| formula | case | method | remark | internuclear distance of the chlorine-molybdenum bond [Å] | vertical offset Δz from the highest non-H atom of the pre-adsorption surface [Å] |
|---|---|---|---|---|---|
| W(110), with half a layer of O in threefold hollows (2×1) | Cl atom (in ClMoO2; bonded to Mo) of reacted MoO2Cl2 (split into ClMoO2 (on W) and Cl (on W)), coverage 0.88 per nm² | r2SCAN+rVV10 | other products may be lower | 2.26 | 2.9 |